Simulation summary

## Si(100)-(2×1), with one NH2 and one H on each dimer, and every NH2 on the same side of the row, band of the bend of SiH bonded to three Si (2 modes per cell) at the reacting site before the step N-H* + Hf(NEtMe)4 → N-Hf(NEtMe)3* + HNEtMe, 1.2 nm² cell
r²SCAN+rVV10 results
harmonic wavenumber (intensity-weighted mean): 620 cm-1
harmonic wavenumber with D in place of H: 462 cm-1

## HCHO* → HCO* + H* on Ir(111) precovered with 7.8 CO/nm², 1.03 nm² cell
optB88-vdW//rev-vdW-DF2 results
remark: the same calculation in rev-vdW-DF2 missed its lab check on clean surfaces' barriers; the layer rearranges into a higher form than its reference, and a lower one may exist; any barrier to entering the layer is left out; the saddle is mainly another motion than the bond's breaking
energy of the transition state relative to the gas-phase reactant: -0.45 eV

## entrance-channel complex for gas-phase formation of Al(GeH2Cl)(CH3)2 from Al(CH3)2Cl and GeH2 by insertion, singlet
PW6B95-D3(BJ)//ωB97X-D3(BJ) results
remark: not checked against measurements
enthalpy at 298 K relative to the separated reactants: -115.8 kJ/mol

## 4H-carborundum, Ga atom occupying a Si lattice site neighboring a B atom occupying a Si lattice site, 4H polytype, charge -1, C1 symmetry
r2SCAN results
bond length B-C (the shortest at the defect, 96-site cell, one k-point): 1.684 Å
net spin moment: 1 μB

## rutile TiO2 (P42/mnm), interstitial H next to interstitial H, charge 0, spin 1, about C1 symmetry, nucleus: O with 3 Ti at 1.87 to 2.03 Å, 7.12 Å from the atom with the most spin
PBEsol on HSE06 geometries results
remark: the sign means little, as η is near 1
quadrupole coupling eQVzz/h of ¹⁷O: 1.05 MHz

## amorphous In-Ga-Zn oxide (In:Ga:Zn = 1:2:1), O atom (bonded to 1 In, 1 Ga and 2 Zn; 3.78 Å from the defect) at an O vacancy with one H 3.3 Å away (charge -1; as H on metal; the missing O was bonded to 2 Ga and 1 Zn; the metals nearest to the vacant site are In at 1.5 Å, Ga at 1.8 Å, Zn at 2.1 Å, In at 3.2 Å and Ga at 3.3 Å)
LAK on r²SCAN geometries results
remark: such values missed their lab check; a learned potential made the glass; metals trap two of the electrons, and in HSE06 such forms are almost never as stable as charge +1; the sign means little, as η is near 1
quadrupole coupling C_Q of ¹⁷O: -2.28 MHz

## amorphous In-Ga oxide (In:Ga = 2:1), Ga atom (neighbours O at 1.81, 1.82 and 1.89 Å; H at 1.65 Å; nearest metal In at 3.30 Å; 1.65 Å from the defect) at an O vacancy holding two H (charge 0; as two H on metals; the missing O was bonded to 2 In and 1 Ga; nearest metals Ga at 1.9 Å, In at 2.0 Å, In at 2.1 Å, In at 3.4 Å and In at 3.8 Å)
r2SCAN results
remark: such values missed their lab check; a learned potential made the glass; the structure isn't a minimum in HSE06; includes a lasting rearrangement of the glass
quadrupole coupling C_Q of ⁷¹Ga: 14.1 MHz
field-gradient asymmetry η: 0.64

## hafnium orthosilicate (#141), Ce atom occupying a Hf lattice site
r²SCAN with HSE06 band edges results
remark: may be too deep; not checked against measurements
zero phonon line (hole capture at charge -1): 4.10 eV
relaxation energy (hole capture at charge -1): 0.95 eV
mean phonon energy (hole capture at charge -1): 88 meV
lower bound on the Huang Rhys factor (hole capture at charge -1): 10.8
classical barrier to nonradiative capture (hole capture at charge -1): 2.60 eV
emission width at 300 K (hole capture at charge -1): 0.70 eV

## amorphous In-Zn-O with In:Zn = 5:1, In atom (neighbours O at 2.04, 2.11, 2.31 and 2.39 Å; H at 1.78 Å; nearest metal In at 3.23 Å; 1.78 Å from the defect) at an O vacancy holding one H (charge +1; as H on metal; the missing O was bonded to 3 In; nearest metals In at 2.1 Å, In at 2.3 Å, In at 2.4 Å, Zn at 3.1 Å and In at 3.8 Å)
HSE06 ΔSCF on r²SCAN geometries results
remark: not checked against measurements; a learned potential made the glass; without the cell's charged background, about 0.2 eV higher per unit of positive charge
core-level In 3d binding-energy shift (relative to its element's mean in the defect-free film): 0.47 eV

## Ta3N5 (Cmcm), Co on Ta's site, on the 4c site with 6 N neighbours at a mean 2.08 Å
r2SCAN results
Bader charge of the Co atom (defect charge +3): 1.23 e
Bader charge of the Co atom (defect charge +2): 1.15 e
Bader charge of the Co atom (defect charge -3): 1.28 e

## zincblende cadmium(II) telluride, I atom occupying a Te lattice site
r²SCAN+rVV10 with HSE06 band edges + a hydrogenic model with r²SCAN's band mass results
remark: spin-orbit coupling matters here, and is left out; this method missed its lab check
transition level above valence band (+1/0): 1.56 eV
transition level below conduction band (+1/0): 0.01 eV
lab value: CdTe (F-43m): defect level below the conduction band = 14.8 meV (for I, donor, Te site, Hall effect), defect level below the conduction band = 14 meV (for I, donor, Te site, photoluminescence)

## one F atom on freestanding O-doped porous graphene (one C₆ ring removed, O substituting for the 6 rim atoms)
rev-vdW-DF2 on r²SCAN+rVV10 geometries results
remark: barely checked against measurements
binding energy (at its deepest site, against the free atom, positive if bound): 2.63 eV
energy relative to ½ F2 (at its deepest site): -1.45 eV
energy relative to an adatom on the pristine sheet (at its deepest site): -0.73 eV

## reaction CH* → C* + H* on Si-terminated tetragonal WSi2(112) precovered with 4.8 F per nm², 1.24 nm² cell
harmonic transition-state theory on r²SCAN+rVV10//rev-vdW-DF2 results
remark: the same calculation in rev-vdW-DF2 missed its lab check on clean surfaces' barriers; the surface itself rearranges
log10 of the forward rate constant in s⁻¹ (200 °C): -5.6
log10 of the forward rate constant in s⁻¹ (300 °C): -2.2
log10 of the forward rate constant in s⁻¹ (400 °C): 0.1
log10 of the backward rate constant in s⁻¹ (300 °C, per site at unit coverages): 7.2

## a Ge dangling bond (backed by three Ge) with added H near the interface of GeO2 on Ge(001), 1.4 Å into the Ge from interface 2
r2SCAN results
remark: one site in one model; shallow levels aren't counted; a lower structure may be missing
stable charge across the gap of Ge: 0.00 e

## α-cristobalite SiO2(101) with 4.9 single silanols per nm², O atom (in C3H11AlNO3; bonded to H and O; accepting an H bond from O) of the adsorbed product of the step O-AlH2(NMe3)* + O3 → O-AlH(NMe3)(OOOH)* (earlier: AlH3(NMe3) binds at O-H and loses H as H2), coverage 0.61 per nm²
r²SCAN+rVV10 results
remark: the product may have lower forms
bond length O-H: 0.97 Å
bond length O-O: 1.44 Å
hydrogen-bond length from H to its acceptor (accepted from O): 1.92 Å
height above the adsorbate-free surface's top heavy atom: 2.2 Å

## HfZrO4 (Pc), Ga on Hf's site next to a vacancy of O, polar orthorhombic phase, Hf and Zr in alternate (001) planes, charge -2, spin 1/2, on the O site with 2 Hf and 1 Zr at a mean 2.11 Å, about C1 symmetry, nucleus: O with 1 Hf at 2.02 Å and 2 Zr at 2.03 to 2.11 Å, 5.68 Å from the atom with the most spin
r²SCAN on HSE06 geometries results
quadrupole coupling eQVzz/h of ¹⁷O: -0.99 MHz
net spin on the atom (in its Voronoi cell): 0.021 electrons

## product-side complex on the gas-phase ligand-exchange pathway from TaHI4 + SiH4 to TaH2I3 + SiH3I, singlet
ωB97M-V//ωB97X-D3(BJ) results
remark: not checked against measurements
enthalpy at 298 K relative to the separated reactants: 27.7 kJ/mol

## bare amorphous Al2O3, Ga atom (in C2H6Ga; bonded to 2 C, and to 2 O of the surface) of reacted GaMe3 (split into C2H6Ga (on O) and CH3 (on Al)), coverage 0.90 per nm²
HSE06 ΔSCF on r²SCAN+rVV10 geometries results
remark: not checked against measurements; one small patch, and a learned potential made the glass; other products may be lower
core-level Ga 2p3/2 binding-energy shift (relative to Ga bonded to 3 C in gaseous GaMe3): -0.22 eV

## Pt(111)/wz-Al0.67Sc0.33N(0001)/Pt(111) heterostructure under short-circuit conditions, 8 cation planes thick, ordered alloy with zigzag chains of the rarer cation, fcc Pt strained to fit the film, single domain, with 1/3 O added for each outermost cation at its top interface, polarized away from the top interface, at the interface that the polarization points away from
r²SCAN+rVV10 results
remark: not checked against measurements; an interface reacted
greatest height of the film's O beyond its outermost cations: -0.08 Å

## clean Pt(111), C atom (bonded to 3 H and C; C-C 1.49 Å) of intact adsorbed acetylacetone (enol), coverage 0.94 per nm²
RPBE ΔSCF on r²SCAN+rVV10 geometries results
remark: its lab check passed, but had no case like this
core-level C 1s binding energy (from the Fermi level, calibrated to one measured line): 284.54 eV

## substitutional Al on an Ga site near the amorphous Al2O3/amorphous InGaZnO4 interface, 0.3 Å into the amorphous InGaZnO4 from interface 2, at a site bonded to 5 O
TASK results
remark: one site in one model; a metastable level in HSE06; the glass itself may hold the carrier; involves a charge at which the stack's own anions bond to each other; not converged with the cell's size; the same calculation in HSE06 missed its lab check
transition level above valence band of amorphous InGaZnO4 (+2/+1): 0.06 eV

## clean Au(111), ordered monolayer of the phosphonic acid C4H11O3P (R-PO(OH)2 → RPO3* + H2, R = butyl)
r²SCAN+rVV10 on rev-vdW-DF2 geometries results
remark: this kind of calculation missed its lab check; without the herringbone reconstruction
packing density with the lowest energy per molecule (out of 3.43, 3.92 and 4.58): 3.43 molecules/nm²

## zincblende indium(III) phosphide (#216), Mn atom occupying an In lattice site, in its lowest form at each charge
DD-r²SCAN results
lowest principal value of the elastic dipole (positive if it expands the crystal) (charge 0): -6.3 eV
middle principal value of the elastic dipole (positive if it expands the crystal) (charge 0): -2.3 eV
highest principal value of the elastic dipole (positive if it expands the crystal) (charge 0): -2.3 eV

## NiCl2 on Ni-terminated δ-Ni2Si(100) (b < a < c setting) with 11.5 H nm⁻² preadsorbed, 1.05 nm² cell
rev-vdW-DF2 results
net Bader charge on the adsorbate: -0.56 e
work function change on adsorption: 0.30 eV
highest harmonic wavenumber of the adsorbate: 352 cm-1